First-principles data

IrNTe (P21/c) by PET-MAD-S 1.6 (machine-learned potential) => lowest optical phonon at the zone centre (negative if imaginary) 110.8 cm⁻¹